HISS+SOC run on PbV₅ in Cmmm finished: electronic density of states near the Fermi level (within about 0.2 eV) = 0.432 states/eV per atom
WC run on AgPt₅ in P4/mmm, +0.8% biaxial strain in the (100) plane finished: electronic density of states near the Fermi level (within about 0.2 eV) = 1.470 states/eV per atom
PBEsol run on CuNiCoNb in Pmmm finished: electronic density of states near the Fermi level (within about 0.2 eV) = 1.272 states/eV per atom, average electron speed at the Fermi level = 2.115 10⁵ m/s, Voigt–Reuss–Hill shear modulus = 54.02 GPa, Young's modulus (Voigt–Reuss–Hill average) = 149.8 GPa, ν (Hill average) = 0.386, longitudinal wave velocity of the polycrystalline aggregate = 5.580 km s⁻¹
HSE06 run on Mo₅Al in Cmmm, +0.75% biaxial strain in the (010) plane finished: electronic density of states near the Fermi level (within about 0.2 eV) = 0.664 states/eV per atom, strain energy per atom = 2.154 meV atom⁻¹, mean biaxial stress (tension positive) = 2.897 GPa
LDA run on Bi₂SnCd in Fm-3m finished: electronic density of states near the Fermi level (within about 0.2 eV) = 0.572 states/eV per atom, average electron speed at the Fermi level = 8.726 10⁵ m/s
HISS run on Ga₂PdPt₃Lu₂ in P3m1 finished: electronic density of states near the Fermi level (within about 0.2 eV) = 0.415 states/eV per atom
r2SCAN run on ZrReSe₄ in Cmmm, on the lattice of ReTiSe4 finished: electronic density of states near the Fermi level (within about 0.2 eV) = 0.790 states/eV per atom
rMS-RPBEl run on Ti₇Ag in Fm-3m (remark: doubtful: the average over energy may be far from the value at the Fermi level itself, and can even change the other way) finished: electronic density of states near the Fermi level (within about 0.2 eV) = 1.840 states/eV per atom
r2SCAN run on AuTi₅ in P4/mmm finished: electronic density of states near the Fermi level (within about 0.2 eV) = 1.104 states/eV per atom
r2SCAN+rVV10 run on Ag8Ni in I4/mmm, -1.5% biaxial strain in the (001) plane finished: electronic density of states near the Fermi level (within about 0.2 eV) = 0.309 states/eV per atom, strain energy per atom = 1.563 meV atom⁻¹, mean biaxial stress (tension positive) = -0.864 GPa
HSE06 run on Sn₂Al₄NiY in R-3m finished: electronic density of states near the Fermi level (within about 0.2 eV) = 0.185 states/eV per atom
mTASK run on GaNi₂Fe in P4/mmm finished: electronic density of states near the Fermi level (within about 0.2 eV) = 0.367 states/eV per atom, average electron speed at the Fermi level = 5.112 10⁵ m/s, spin polarization near the Fermi level = -8.67 %, maximum spin magnetic moment on a single atom = 3.043 μ_B
r2SCAN+rVV10 run on Sn₄PbZnN₂ in P-6m2 finished: electronic density of states near the Fermi level (within about 0.2 eV) = 0.291 states/eV per atom
MS0 run on NbTiSb in I4/mmm finished: electronic density of states near the Fermi level (within about 0.2 eV) = 0.663 states/eV per atom, relative total energy (I4mm phase taken as zero) = -52.74 meV atom⁻¹
v2-sregTM run on rock-salt CdO, +1% biaxial strain in the (001) plane finished: electronic density of states near the Fermi level (within about 0.2 eV) = 0.187 states/eV per atom, average electron speed at the Fermi level = 2.094 10⁵ m/s
PBEsol run on WO₂ in C2/c finished: electronic density of states near the Fermi level (within about 0.2 eV) = 0.342 states/eV per atom